Calculated properties

At the HSE06 hybrid DFT level, the Mn_Ga-Cd_Ga associate in gallium nitride (charge 0, spin 3/2, about Cs symmetry, nucleus: Cd with 4 N at 2.16 to 2.26 Å, part of the defect, 3.21 Å from the atom with the most spin) (remark: the isotropic part lacks core polarization) shows a Fermi contact coupling constant of ¹¹¹Cd of -27.5 MHz and a b(¹¹¹Cd) [A∥ = a + 2b] of 0.19 MHz. According to ωB97M(2) with measured sublimation enthalpies and rev-vdW-DF2's formation energy of the solid, the reaction TiI4(g) + 6 SiHCl3(g) → TiSi2(s) + 4 SiCl3I(g) + 6 HCl(g), per TiI4 consumed (remark: the same calculation in ωB97M-V missed its lab check) has a reaction enthalpy at 298 K of 4.58 eV. According to RPBE//rev-vdW-DF2, the reaction 5 MoH2Cp2(g) + 3 SiHCl3(g) + 3 H2(g) → Mo5Si3(s) + 10 CpH(g) + 9 HCl(g) (remark: this method missed its lab check, putting depositions too far uphill) has an electronic reaction energy ΔE_r of 2.75 eV, a ΔG_rxn (200 °C, each gas at 1 bar) of -3.22 eV, a ΔG_rxn (300 °C, each gas at 1 bar) of -4.53 eV and a ΔG_rxn (400 °C, each gas at 1 bar) of -5.80 eV. At the HSE06 hybrid DFT level, Ga_Si near the Si3N4/Al0.25Ga0.75N polar-face interfaces (2.8 Å into the amorphous Si3N4 from interface 2, the N face, (000-1), of Al0.25Ga0.75N against Si3N4, at a site bonded to 4 N) (remark: one site in one model; one charge is only metastable; the glass itself may hold the carrier; not converged with the cell's size; this method missed its lab check; includes rebonding) shows a ΔQ (-1/-3) of 8.2 amu^½ Å. At the HSE06 hybrid DFT level, the O_i-W_Hf associate in HZO (Pc) (polar orthorhombic phase, Hf and Zr in alternate (001) planes, charge -2, spin 1, about C1 symmetry, nucleus: W with 7 O at 1.98 to 2.28 Å, part of the defect and with the most spin) shows a Voronoi spin population of the atom of 1.534 electrons, a s-orbital spin population in the atom's PAW sphere of 0.087 electrons, a site-projected net spin of p character (PAW sphere) of 0.005 electrons, an atomic d spin population ρ_d (PAW sphere) of 1.452 electrons and a N_f↑ − N_f↓ in the atom's PAW sphere of 0.001 electrons. At the optB88-vdW//rev-vdW-DF2 level, the reaction SiH2Cl2* → SiH2Cl* + Cl* on Si-terminated PtSi(011) (axes b < a < c) precovered with 6.3 Cl per nm² (1.58 nm² cell) (remark: the same calculation in rev-vdW-DF2 missed its lab check on clean surfaces' barriers; the barrier may be too high, as the path starts above the reactants' lowest state; the surface itself rearranges; the layer rearranges into a higher form than its reference, and a lower one may exist; it binds differently on the clean surface) shows a ΔΔE_TS (covered − clean, each vs. gas phase) of 1.86 eV. According to r2SCAN+rVV10, Ca-doped BaZrO3 perovskite (4 Ca replacing Ba per 8 f.u.) (one special quasirandom structure, stress-free, symmetry Pm) (remark: not checked against measurements) has a maximum displacement d_max of Ba from its ideal site of 0.10 Å. According to r2SCAN+rVV10//rev-vdW-DF2, the reaction Ru(CH3)Cp(CO)2* → Ru(CH3)(CO)2* + (Cp)* on Ru(0001) precovered with 1.9 (Cp) per nm² (slab cell with a surface area of 1.59 nm²) (remark: the same calculation in rev-vdW-DF2 missed its lab check on clean surfaces' barriers; only an estimate, as no saddle converged; the clean surface's value is doubtful; it binds differently on the clean surface) has a ΔΔE_TS (covered − clean, each vs. gas phase) of -0.33 eV. At the r2SCAN+rVV10 level, the etch step CCl4(g) → CCl3 (near the surface, with no covalent bond to it) + Cl (on 1 Zn), where the CCl3 is held as a cation (CCl4 breaking its C-Cl bond) on bare zinc-blende ZnS(110) (1.22 nm² cell) (remark: not checked against measurements) shows an adsorption energy before reaction (negative if bound) of -0.52 eV and an E(product) − E(separated reactants) of 0.41 eV. According to r2SCAN meta-GGA, a metal with a share of the trapped electrons at an O vacancy (charge 0) in a-In-Ga-O (cation ratio In:Ga = 2:1) (remark: such values missed their lab check, which had only other elements; a learned potential made the glass; some sites may ionize in a larger cell; some sites aren't minima in HSE06; some sites include a lasting rearrangement of the glass) has a mean magnitude of the ¹¹⁵In quadrupolar coupling constant C_Q over the 19 sites coordinated by 5 O of 180 MHz. According to binary-encounter-Bethe (BEB) theory on G0W0 levels//ωB97X-D3(BJ), gaseous GaMe3(NH3) (name: amminetrimethylgallium) (remark: not checked against measurements) has a total electron ionization cross section at 10 eV of 0.292 Å², a total electron ionization cross section at 12 eV of 0.971 Å², a total electron ionization cross section at 15 eV of 2.91 Å², a total electron ionization cross section at 20 eV of 6.69 Å², a total electron ionization cross section at 30 eV of 12.0 Å² and a total electron ionization cross section at 50 eV of 16.2 Å². According to r2SCAN+rVV10, a free-standing (011) film of 8 cation layers cut from polar orthorhombic (Pca21) HfO2 (polar axis c, with 1 × (3 O replaced by 2 N) on each face per 37 Å² cell) (remark: not checked against measurements; includes the effect of the field from its faces' net charge) has a surface excess stress per side of the slab, parallel to the 5.22 Å cell axis (negative if compressive) of -0.36 N/m and a per-face excess shear stress magnitude along the 5.22 Å cell vector of 0.28 N/m.